First-principles data

Calculations on ordered Hf0.2Zr0.8Zn (110) (P4/mmm) (thickness t = 7.0 Å) with r2SCAN yield a density of states N(E) averaged over approximately E_F ± 0.2 eV of 0.898 states/eV per atom.

Calculations on AlCrCu (P4/nmm) with HISS yield a density of states N(E) averaged over approximately E_F ± 0.4 eV of 0.247 states/eV per atom.

With AM05, we obtain for the point defect Co_Ru in Hf2RuSi2 (C2/m) (substituted fraction x = 1/6) (remark: doubtful: it includes the strain energy of another functional's geometry) a substitutional energy of 0.00 eV.

With PET-OMAD-S (machine-learned potential), we obtain for the point defect Ca_Sr (3-fold site) in InPd2Sr5 (Fmmm) (substituted fraction x = 1/20) a substitutional energy of -0.05 eV.

Calculations on the (10-10) surface of Ca2HfIr3 (P63/mmc) (4.9 Å film) with PBEsol yield a density of states N(E) averaged over approximately E_F ± 0.2 eV of 0.795 states/eV per atom.

With HSE06, we obtain for AlMn5Nb4 (P4/mmm) (remark: doubtful: it includes the strain energy of another functional's geometry) a formation enthalpy of 0.47 eV/atom.

With HSE06, we obtain for Cl4SrZn (001) (I4_1/a) (thickness t = 7.1 Å) a surface energy σ of 0.17 J m⁻².

With r2SCAN, we obtain for the point defect Sn_Al in AlCoY2 (P4/mmm) (substituted fraction x = 1/8) a substitutional energy of -0.72 eV.